| Formula | Space group | Method | Formation energy [eV/atom] |
|---|---|---|---|
| cobalt nickel boride (CoNi3B4) | Amm2 | r2SCAN | -0.25 |